{"compound": "orthorhombic CuLa₃O", "space_group": "Pnma", "method": "r²SCAN", "La 5d partial density of states at the Fermi level per eV per La atom": 0.79, "La 4f partial density of states at the Fermi level per eV per La atom": 0.078, "Cu 3d partial density of states at the Fermi level per eV per Cu atom": 0.096, "O 2p partial density of states at the Fermi level per eV per O atom": 0.030}
{"compound": "YbNiCu4", "space_group": "F-43m", "method": "r²SCAN", "Yb 5d partial density of states at the Fermi level per eV per Yb atom": 0.48, "Yb 4f partial density of states at the Fermi level per eV per Yb atom": 1.18, "Ni 3d partial density of states at the Fermi level per eV per Ni atom": 0.76, "Cu 3d partial density of states at the Fermi level per eV per Cu atom": 0.078}
{"compound": "La4RuPt2", "space_group": "Pbam", "method": "r²SCAN", "La 5d partial density of states at the Fermi level per eV per La atom": 0.71, "La 4f partial density of states at the Fermi level per eV per La atom": 0.061, "Ru 4d partial density of states at the Fermi level per eV per Ru atom": 0.10, "Pt 5d partial density of states at the Fermi level per eV per Pt atom": 0.082}
{"compound": "CaNi2GeSi", "space_group": "I4mm", "method": "r²SCAN", "Ca 3d partial density of states at the Fermi level per eV per Ca atom": 0.35, "Ni 3d partial density of states at the Fermi level per eV per Ni atom": 0.68, "Ge 4s partial density of states at the Fermi level per eV per Ge atom": 0.038, "Ge 4p partial density of states at the Fermi level per eV per Ge atom": 0.41, "Si 3p partial density of states at the Fermi level per eV per Si atom": 0.40}
{"compound": "orthorhombic Ag₅Se₂S", "space_group": "Imm2", "method": "r²SCAN", "Ag 4d partial density of states at the Fermi level per eV per Ag atom": 0.23, "Se 4p partial density of states at the Fermi level per eV per Se atom": 0.94, "S 3p partial density of states at the Fermi level per eV per S atom": 0.76}
{"compound": "tetragonal Ni₉TaY₂", "space_group": "P4/mmm", "method": "r²SCAN", "Y 4d partial density of states at the Fermi level per eV per Y atom": 0.092, "Ta 5d partial density of states at the Fermi level per eV per Ta atom": 0.16, "Ni 3d partial density of states at the Fermi level per eV per Ni atom": 0.21}
{"compound": "tetragonal Rh₆CrSc", "space_group": "P4/mmm", "method": "r²SCAN", "Sc 3d partial density of states at the Fermi level per eV per Sc atom": 0.34, "Cr 3d partial density of states at the Fermi level per eV per Cr atom": 1.10, "Rh 4d partial density of states at the Fermi level per eV per Rh atom": 0.85}
{"compound": "orthorhombic InAu₃Pd", "space_group": "Cmcm", "method": "r²SCAN", "Pd 4d partial density of states at the Fermi level per eV per Pd atom": 0.17, "Au 5d partial density of states at the Fermi level per eV per Au atom": 0.087, "In 5s partial density of states at the Fermi level per eV per In atom": 0.13, "In 5p partial density of states at the Fermi level per eV per In atom": 0.34}